First-principles data

formula	symmetry	system	method	remark	result
clean TiN(100)	-	C atom (in C4H13N2Si; bonded to 3 H and N; one of 4 alike) of the adsorbed product of the step SiH(NMe2)3 → SiH(NMe2)2* + NMe2*, surface coverage 0.86 nm⁻²	PBEsol ΔSCF on r²SCAN+rVV10 geometries	its lab check passed, but had no case like this; the program warned about the relaxation's electronic state; the product may have lower forms; the hole is probably overscreened in this small cell; a charge-transfer final state, so the main line may lie higher	C 1s BE (vs. EF, one-point calibration to experiment) 286.64 eV
Me3In adsorbed on clean Ag(111)	-	molecular adsorption, coverage 0.87 nm⁻²	rev-vdW-DF2	-	shortest In_ads–Ag_surf bond distance 3.10 Å
Ru at the Σ9 (114)[1-10] symmetric tilt grain boundary in fcc Rh	-	substitutional at Rh site, 3.26 solute atoms/nm²	PBEsol + Landauer transport	the same calculation in r2SCAN missed its lab check on pure metals' clean boundaries; may not be converged	segregation-induced change in GB specific resistance 0.033 fΩ m²; resistance–area product (RA) 0.452 fΩ m²; mean electron reflectance 51.6 %; Landauer conductance per unit area 1.141 ×10¹⁵ S/m²
Si dangling bond (backed by three O) with added O near the interface of SiO2 on Si0.75Ge0.25(110) strained to Si	-	in the amorphous SiO2, 4.3 Å away from interface 2	r2SCAN	one site in one model; shallow levels aren't counted; a lower structure may be missing	stable charge state for EF from EV to EC in Si0.75Ge0.25 -1 e
O2Zr	P4_2/nmc	Be at the Zr position	DD-RSH-CAM	-	dNN(Be–O) at q = +2 1.60 Å; Be off-site displacement, q = +2 0.69 Å
amorphous In-Ga-Zn oxide (In:Ga:Zn = 2:1:3)	-	O atom (bonded to 2 In and 2 Zn at 1.96 to 2.27 Å), defect-free, quenched sample 5	r²SCAN with semicore states	such values missed their lab check; a learned potential made the glass	¹⁷O quadrupole coupling C_Q (eQV_zz/h) 3.28 MHz
non-polar orthorhombic (Pbcn) Hf0.5Zr0.5O2 with Mg on 3.12% of the cation sites and Ta on 6.25% of the cation sites	-	stress-free, one quasi-random Zr15Hf14Ta2MgO64 cell	r²SCAN+rVV10	not checked against measurements	shortest cell edge in the pseudocubic setting 4.935 Å; pseudocubic lattice parameter bpc, with apc ≤ bpc ≤ cpc 5.189 Å; length of the longest pseudocubic cell edge 5.675 Å
inward hopping of B at the W (100) facet	-	1.2 B/nm², most stable surface site → most stable subsurface site within the top 2.15 Å	r²SCAN+rVV10 on rescaled rev-vdW-DF2 geometries	not checked against measurements; the saddle leads to a state with a displaced host atom	Ea (overall, without ZPE) 2.57 eV
Mo	Im-3m	complex of off-centre F_Mo with one H interstitial, supercell with 108 lattice sites	r2SCAN	not checked against measurements; may include binding to the vacancy beside F; the interaction reaches far, so further shells and periodic images may matter; only an order of magnitude, with no vibrational entropy	common logarithm of the equilibrium pair formation constant at 100 °C (pairs over the product of unbound solutes, each normalised per host atom, at infinite dilution) 13.2; common logarithm of the equilibrium pair formation constant at 400 °C (pairs over the product of unbound solutes, each normalised per host atom, at infinite dilution) 7.3
gas-phase protolysis Al(CH3CH(CH3)O)(CH3)2 + N2H4 → Al(CH3CH(CH3)O)(NH2NH)(CH3) + CH4	-	-	transition-state theory with Eckart tunneling on r²SCAN-D4//ωB97X-D3(BJ)	the same calculation in ωB97M-V missed its lab check on rates	log₁₀ of the second-order rate constant (cm³ molecule⁻¹ s⁻¹) in the infinite-pressure limit at 100 °C -16.0; log₁₀ of the second-order rate constant (cm³ molecule⁻¹ s⁻¹) in the infinite-pressure limit at 200 °C -15.8; log₁₀ of the second-order rate constant (cm³ molecule⁻¹ s⁻¹) in the infinite-pressure limit at 300 °C -15.7; log₁₀ of the second-order rate constant (cm³ molecule⁻¹ s⁻¹) in the infinite-pressure limit at 400 °C -15.5
amorphous mixed oxide of indium, gallium and zinc in the atomic proportions 1:1:2	-	O atom (neighbours Ga at 1.88 Å (which has 4 O), Ga at 1.91 Å (3 O), Zn at 2.01 Å (4 O); 5.33 Å from the defect) at an O vacancy holding one H (charge 0; as H on metal; the missing O was bonded to 2 Ga and 1 Zn; nearest metals Ga at 1.5 Å, Zn at 2.0 Å, In at 3.0 Å, Zn at 3.2 Å and Zn at 3.3 Å)	HSE06 on r²SCAN geometries	not checked against measurements; a learned potential made the glass; this form is never the stable one in HSE06	¹⁷O isotropic hyperfine coupling constant -107 MHz; ¹⁷O hyperfine tensor eigenvalue closest to zero -97.0 MHz; ¹⁷O hyperfine coupling Ayy (intermediate-magnitude principal value) -97.0 MHz; ¹⁷O hyperfine coupling Azz (largest-magnitude principal value) -127 MHz
α-Al2O3	R-3c	Cl on O's site next to Cl on O's site, charge +1, spin 1/2, about C1 symmetry, nucleus: Al with 3 O at 1.78 to 1.80 Å, part of the defect and with the most spin	PBEsol on HSE06 geometries	this charge is never the stable one; the isotropic part lacks core polarization	a_iso(²⁷Al) 1061 MHz; ²⁷Al anisotropic hyperfine constant b (A∥ = a + 2b) 32.3 MHz